When Si-terminated hexagonal MoSi2(10-11) covered with atomic chlorine (1.07 nm² cell) is calculated with r2SCAN+rVV10//rev-vdW-DF2 (remark: not checked against measurements; the surface itself rearranges), the adlayer formation energy per adsorbate at 5.6/nm², with gas-phase Cl2 as the reference state is -2.15 eV, the adlayer formation energy per adsorbate at 7.5/nm², with gas-phase Cl2 as the reference state is -2.07 eV and the adlayer formation energy per adsorbate at 9.4/nm², with gas-phase Cl2 as the reference state is -1.93 eV.
When surface-bound OH on the (110) facet of molybdenum (1.12 nm² cell) is calculated with rev-vdW-DF2, the average formation energy per adsorbate at a coverage of 0.9 nm⁻², relative to gas-phase H2O and H2 is -1.41 eV, the average formation energy per adsorbate at a coverage of 2.7 nm⁻², relative to gas-phase H2O and H2 is -1.42 eV, the average formation energy per adsorbate at a coverage of 5.3 nm⁻², relative to gas-phase H2O and H2 is -1.37 eV, the average formation energy per adsorbate at a coverage of 8.0 nm⁻², relative to gas-phase H2O and H2 is -1.33 eV, the average formation energy per adsorbate at a coverage of 10.7 nm⁻², relative to gas-phase H2O and H2 is -1.32 eV and the average formation energy per adsorbate at a coverage of 14.3 nm⁻², relative to gas-phase H2O and H2 is -1.21 eV.
We ran RPBE//rev-vdW-DF2 on an atomic iodine overlayer on the silicon-terminated (021) face of C49-TiSi2 (unit cell with a < c < b) (1.36 nm² cell) (remark: not checked against measurements; the surface itself rearranges) and found that its adlayer formation energy per adsorbate at 8.8/nm², with gas-phase I2 as the reference state is -0.49 eV.
When an adlayer of Me-amd on Ru(10-15) (1.69 nm² cell, Me-amd: N,N'-dimethylacetamidinate) is calculated with r2SCAN+rVV10//rev-vdW-DF2 (remark: not checked against measurements; a forced packing, past saturation), the average formation energy ΔE_form per adsorbed species at 4.7 adsorbates/nm², with gaseous CH4, NH3 and H2 as references is 4.08 eV.